A complex of Y incorporated on the Hf sublattice and Ta incorporated on the Hf sublattice (YHf–TaHf) in HfO2 (No. 29) (charge -1, spin 1/2, about C1 symmetry, nucleus: Ta with 7 O at 1.95 to 2.29 Å, part of the defect and with the most spin) was studied in HSE06 (remark: transition-metal guests' couplings missed their lab check; much of the isotropic part may be the PAW potential's error; the PAW potential made test molecules' isotropic parts too large; the electron may be partly the host's own; the orbital term is left out, and may be large; the isotropic part lacks core polarization; in a test radical the isotropic part was over 25% off the all-electron value), where its isotropic ¹⁸¹Ta hyperfine coupling a equals -480 MHz.